Computed values

[DFT (r2SCAN)] Y4HfN5 (#166): shear modulus = 140 GPa, Young's modulus = 338 GPa
[DFT (r2SCAN)] Zr16AsO31 (#1): shear modulus = 64 GPa, Young's modulus = 171 GPa